Computed values

Formula  Symmetry  System  Method  Result  observed
ordered Mg0.5Zn0.5S0.5Se0.5  P3m1, No. 156  -  DFT-PBEsol  VRH shear modulus G 21.12 GPa; VRH Young's modulus 56.69 GPa; elastic stiffness c11 88.40 GPa; elastic stiffness c12 46.06 GPa; elastic stiffness c13 40.26 GPa  -
BaAlGeH  P3m1, No. 156  -  PBEsol on HSE06 bands + spin-orbit coupling  isotropic average of the electron mobility at T = 300 K 132.8 cm2/V·s; electron mobility perpendicular to the c axis at 300 K 175.4 cm2/V·s; electron mobility along the c axis at 300 K 47.50 cm2/V·s; mean electron mobility in the plane of strain at 300 K 175.4 cm2/V·s; electron mobility perpendicular to the strained plane at 300 K 47.50 cm2/V·s; hole mobility at 300 K averaged over x, y and z 164.0 cm2/V·s  -
AlB2-type titanium diboride  -  at 3 GPa  DFT-r2SCAN  (ρλ)_c 27.57 10⁻¹⁶ Ω m²  -
MgMoN2  P63/mmc  -  GW (G₀W₀@PBE)  calculated band-gap energy 1.28 eV  -
rock-salt magnesium oxide  -  +1.6% uniaxial strain along [001]  rev-vdW-DF2  calculated band-gap energy 4.48 eV  unstrained MgO (rock-salt, Fm-3m): band gap = 7.8 eV (approximate)
Nb2VCN2  P-6m2, No. 187  -  DFT-PBEsol  lowest optical-branch frequency at the BZ center (negative for an imaginary mode) 164.2 1/cm; e-ph resistivity at 300 K (I ∥ ab) 11.79 μΩ·cm; phonon-limited electrical resistivity ρc at 300 K 72.69 μΩ·cm; total EPC strength λ 0.223; electron mean free path at 300 K 9.296 nm  -
ordered Sc0.5In0.5N  P-4m2, No. 115  -  PET-MAD-S 1.6 (machine-learned potential)  volume per atom 15.1 Å³/atom  -
CaCN2  R-3m  -  DFT-PBEsol  calculated minimum direct energy gap 4.268 eV  -